Ac4Mn (P-3m1) by r²SCAN → highest magnetic moment on any atom 4.34 μB, saturation magnetic polarisation J$_s$ 0.19 T, spin polarization ratio at the Fermi energy (absolute value) 15 %, energy of the lowest non-ferromagnetic order relative to the ferromagnetic state 125.6 meV per magnetic atom